DFT results

P42/mnm phase of SnO2 containing 1.1×10²¹ cerium atoms per cm³ in place of 4.17% of its tin atoms, neutral dopants arranged periodically, fixed undoped r2SCAN cell, without spin-orbit interaction
functional: LAK on r²SCAN geometries
remark: not checked against measurements
mean energy of the second-lowest Ce f level in the conduction band (above the valence band edge): 3.03 eV
bottom of the second-lowest Ce f level in the conduction band (above the valence band edge): 2.77 eV
top of the second-lowest Ce f level in the conduction band (above the valence band edge): 3.42 eV
filling of the second-lowest Ce f level in the conduction band: 0.0 %
share on Ce of the second-lowest Ce f level in the conduction band: 91 %